DFT results

DD-r2SCAN gives a Cr-for-Hf substitution in m-HfO₂ (most stable geometry for each charge state) (remark: not checked against measurements) a relaxation volume (charge 0) of -3.8 Å³.
r²SCAN gives substitutional Co in W (remark: the same calculation in PBEsol missed its lab check) a relaxation volume of -3.4 Å³, a slope of the formation energy with tensile biaxial strain in the (110) plane of 81 meV/% and a slope of the formation energy with tensile strain under uniaxial stress along [100] of 32 meV/%.
HSE06 gives an interstitial Co atom in ordered Hf₀.₅Zr₀.₅O₂ (Pc) (chemically ordered alloy, most stable configuration on the diffusion path) (remark: a rival form or path lies close; not checked against measurements) a relaxation volume (charge +3, Fermi level at the valence band top) of 16.9 Å³ and a relaxation volume (charge +3, Fermi level at the conduction band bottom) of 22.1 Å³.
r²SCAN gives an interstitial O atom in 4H-SiC (P6₃mc) (lowest-energy structure on the migration pathway) (remark: not checked against measurements) a relaxation volume (charge -2, Fermi level at the valence band top) of 10.3 Å³ and a relaxation volume (charge -2, Fermi level at the conduction band bottom) of 9.5 Å³.
r²SCAN gives an interstitial Ge atom in CuAu-type In₀.₅Ga₀.₅As (chemically ordered alloy, most stable configuration on the diffusion path) (remark: a rival form or path lies close; not checked against measurements) a relaxation volume (charge +2, Fermi level at the valence band top) of 30.5 Å³ and a relaxation volume (charge +2, Fermi level at the conduction band bottom) of 61.3 Å³.
HSE06 gives an interstitial H atom in c-BN (most stable geometry for each charge state) (remark: not checked against measurements) a relaxation volume (charge 0) of 5.1 Å³, a slope of the formation energy with tensile biaxial strain in the (001) plane (charge 0) of -200 meV/%, a slope of the formation energy with tensile strain under uniaxial stress along [110] (charge 0, minimum over orientations) of -185 meV/% and a slope of the formation energy with tensile strain under uniaxial stress along [110] (charge 0, maximum over orientations) of -17 meV/%.
GGA-PBEsol gives the In–vacancy pair in Rh (lowest-energy structure on the migration pathway) (remark: this method missed its lab check) a relaxation volume of 0.5 Å³.
GGA-PBEsol predicts that a vacancy on the Al sublattice neighboring a Ga-for-Al substitution in AlN (lowest-energy structure on the migration pathway) (remark: a rival form or path lies close; not checked against measurements) has a relaxation volume (charge -3, Fermi level at the valence band top) of 8.1 Å³ and a relaxation volume (charge -3, Fermi level at the conduction band bottom) of -11.7 Å³.